Computed values

C (Fd$\bar{3}$m), hydrogen–carbon defect pair ($\mathrm{H_{i}}$–$\mathrm{C_{i}}$), charge 0, Cs symmetry, local vibrational mode: the highest of 7, mainly a stretch of C-H by DFT-r2SCAN => single-mode anharmonic fundamental ν$_{01}$ 3691 cm^-1, anharmonic first-overtone frequency 7279 cm^-1, anharmonically corrected fundamental band position after H-to-D exchange 2714 cm^-1, anharmonic H/D frequency ratio 1.360, (ν$_{anh}$ − ν$_{harm}$)/ν$_{harm}$ -2.7 %